DFT results

amorphous InGaZnO4, O atom (bonded to 2 In, 1 Ga and 1 Zn; 3.07 Å from the defect) at interstitial H (charge -1; as a hydroxyl; nearest metals Zn at 2.6 Å, Zn at 2.7 Å, In at 2.7 Å, In at 2.9 Å and Zn at 3.4 Å) | LAK on r2SCAN geometries (remark: such values missed their lab check; a learned potential made the glass; it may ionize in a larger cell; metals trap two of the electrons, and in HSE06 such forms are almost never as stable as charge +1) | C_Q(¹⁷O) 2.24 MHz